{"formula": "amorphous SiO2 with 4.1×10¹⁴ OH/cm²", "case": "reaction C5H9O2* + H* → tBuCOOH at a full inhibitor layer of pivalic acid (bound by tBuCOOH + OH* → C5H9O2* + H2O; 2.8 per nm²), 1.45 nm² periodic slab model", "xc": "optB88-vdW//r²SCAN+rVV10", "remark": "r2SCAN+rVV10 missed its lab check on layers' densities and losses; an approximate top, which may be no true saddle; an unconfirmed saddle; one patch of a glass that a learned potential made; the saddle covers only part of the step; the slab has a lower form", "activation energy barrier [eV]": 1.10}
{"formula": "clean NiAl(110) surface", "case": "C atom (bonded to 2 H, O and C; one of 4 alike) of intact adsorbed Si(OEt)4, θ = 1.08 nm⁻²", "xc": "PBEsol ΔSCF on r²SCAN+rVV10 geometries", "remark": "its lab check passed, but had no case like this; partly dissociated, with a bond stretched by over 18%; the hole is probably overscreened in this small cell", "EB(C 1s) (EF = 0, calibrated to one experimental line) [eV]": 286.74}
{"formula": "VAl3", "sg": "I4/mmm", "case": "(103) surface, outer planes as cut: V/Al/Al/Al at depths of 0.0/0.6/1.1/1.7 Å, axes: 3.8 × 3.8 × 8.3 Å", "xc": "rev-vdW-DF2", "remark": "not checked against measurements", "work function [eV]": 3.92}
{"formula": "a 5-layer stack of WSe2 in AbA BcB CbC BaB AcA stacking", "case": "sites lettered from the bottom, anions in capitals", "xc": "rev-vdW-DF2 with spin-orbit coupling", "remark": "not checked against measurements", "theoretical band gap Eg [eV]": 0.90}
{"formula": "amorphous InGaZnO_x (In/Ga/Zn molar ratio 2/1/1)", "case": "In atom (with a share of the trapped electrons; neighbours O at 2.08, 2.17, 2.18 and 2.22 Å; nearest metal Zn at 2.65 Å; 1.86 Å from the defect) at an O vacancy (charge 0; the missing O was bonded to 3 In and 1 Zn; nearest metals Zn at 1.8 Å, In at 1.9 Å, In at 2.1 Å, In at 2.2 Å and In at 3.6 Å)", "xc": "LAK on r²SCAN geometries", "remark": "such values missed their lab check, which had only other elements; a learned potential made the glass; includes a lasting rearrangement of the glass", "¹¹⁵In nuclear quadrupole coupling constant (C_Q) [MHz]": -199, "ηQ": 0.72}
{"formula": "a free-standing (011) film of 8 cation layers cut from polar orthorhombic (Pca21) Hf0.5Zr0.5O2", "case": "polar axis c, Hf and Zr in alternate planes, at +3% biaxial strain, bare, faces named by its polarization as cut", "xc": "r²SCAN+rVV10", "remark": "not checked against measurements; the film left that phase as it relaxed, and what it became depends on the search", "d_1,2 (cation layers numbered from the P+ surface) [Å]": 1.033, "d_2,3 (cation layers numbered from the P+ surface) [Å]": 2.529, "d_3,4 (cation layers numbered from the P+ surface) [Å]": 1.165, "d_4,5 (cation layers numbered from the P+ surface) [Å]": 2.447, "d_5,6 (cation layers numbered from the P+ surface) [Å]": 1.165, "d_6,7 (cation layers numbered from the P+ surface) [Å]": 2.531}
{"formula": "amorphous Ta2O5 with 4.7×10¹⁴ OH/cm²", "case": "MoCl5 adsorbed on a full inhibitor layer of bis(dimethylamino)dimethylsilane (bound by SiMe2(NMe2)2 + H* → SiC4H12N* + C2H7N; 3.1 per nm²), less one molecule per cell,, 1.27 nm² periodic slab model", "xc": "optB88-vdW//r²SCAN+rVV10", "remark": "not checked against measurements; one patch of a glass that a learned potential made; the adsorbed precursor is ionized, so this holds only at about one per cell; the slab has a lower form", "molecular adsorption energy (negative if bound) [eV]": -1.08}
{"formula": "the aqueous reaction H2O + Ti(OH)2(OOH)(NHTi(OH)3) → Ti(OH)3(OOH) + Ti(OH)3(NH2)", "case": "undissociated molecules at 1 mol/L in pure water, no explicit solvent", "xc": "LC-ωPBE-D3(BJ)/SMD//B3LYP-D4", "remark": "checked against only a few measurements", "ΔG of reaction (25 °C) [kJ mol⁻¹]": -44.3}
{"formula": "a Ge dangling bond (backed by two Si and one Ge) near the interface of SiO2 on relaxed Si0.25Ge0.75(001)", "case": "0.9 Å into the Si0.25Ge0.75 from interface 1, total charge 0, reaction: Ge• + H2 → Ge-H + H", "xc": "RPBE", "remark": "one path at one site in one model; the released atom ends up bonded, not free; the same calculation in HSE06 missed its lab check", "initial-state energy on the reaction path, measured from the bare neutral dangling bond and isolated H2 [eV]": 0.19, "transition-state energy relative to the isolated neutral dangling bond and gas-phase H2 [eV]": 0.85, "reaction energy for infinitely separated reactants and products [eV]": 1.51}
{"formula": "β-Si3N4(0001) surface with 6.0 OH/nm² and 6.0 NH/nm²", "case": "recoil ejection of NH from the surface, NH launched as a whole along the outward normal, its N having 2 bonds to surface Si and lying 1.35 Å below the outermost atom, 1.50 nm² surface cell, T = 0 K", "xc": "r²SCAN molecular dynamics", "remark": "not checked against measurements", "est. post-escape outward K.E. of NH (recoil energy 11.47 eV) [eV]": 0.47, "est. post-escape outward K.E. of NH (recoil energy 11.92 eV) [eV]": 1.21}
{"formula": "(2×1)-reconstructed Si(100) surface with each dimer capped by one NH2 and one H and all NH2 on the same side of the row", "case": "band of the wag of NH2 bonded to Si (mixed with the Si-N stretch of NH2 bonded to Si; 4 modes per cell) at the reacting site before the step N-H* + HfCl4 → N-HfCl3* + HCl, slab model with a cell area of 1.2 nm²", "xc": "r²SCAN+rVV10", "remark": "not checked against measurements; this method's intensities are noisy on Si and Ge, and weak ones by twofold or more", "IIR per cell (E ⊥ surface) [km/mol]": 210}
{"formula": "α-Al2O3", "case": "point defect Pt_Al", "xc": "DD-RSH-CAM", "shortest Pt–O bond length, q = -3 [Å]": 1.94, "off-center distance of the Pt dopant, charge state -3 [Å]": 0.97}